First-principles data

crystal	space group	lab value	functional	E_form [eV per atom]
Sr8Cu4Mn6O15S4	C2/m, monoclinic	-	r²SCAN	-2.2
SrCu2GaS4	I-42m, tetragonal	-	r²SCAN	-1.0
TiVPd	P4/nmm	-	r²SCAN	-0.4
EuSnTeO6	P312	-	r²SCAN	-1.9
YZrCu	P4/nmm	-	r²SCAN	-0.1
TlI-type silver chloride	-	AgCl (cubic, Fm-3m): formation enthalpy -127 kJ/mol, or -0.658 eV/atom (293 K)	r²SCAN	-0.6
SrLa2TiN4	Cmcm, orthorhombic	-	r²SCAN	-1.5
MgZr4Pd5	P4/mmm	-	r²SCAN	-0.6
Sc2ZrAg6	C2/m, monoclinic	-	r²SCAN	-0.1
Nb3V2B6	Cmmm, orthorhombic	-	r²SCAN	-0.8
C15H18INO	P-1, triclinic	-	r2SCAN+rVV10	-0.1
Y8Pt3Se4S	R-3m	-	r²SCAN	-1.8
Ba2LuWO6	R-3m, rhombohedral	-	r2SCAN+U	-3.2
La4Ag3Ga	P4/mmm	-	r²SCAN	-0.4
PtV5Te12	Cm, monoclinic	-	r2SCAN+rVV10	-0.4
Hf3Ga2Al2	Immm	-	r²SCAN	-0.5
CaRhZn4	F-43m	-	r²SCAN	-0.3
Y2Ni2Sn	Cmmm, orthorhombic	-	r²SCAN	-0.6
Ba4Au2Zn	Cm, monoclinic	-	r²SCAN	-0.5
Ba2Sc2O5	Pbam	-	r²SCAN	-3.4
K2EuNb2O7	I4/mmm	-	r²SCAN	-2.9
LaCr2C2	I4/mmm	-	r²SCAN	-0.1
Fe(CO3)(SO4)	P-1, triclinic	-	r2SCAN+U+rVV10	-1.3
Ni3InGe2	P6/mmm, hexagonal	-	r²SCAN	-0.3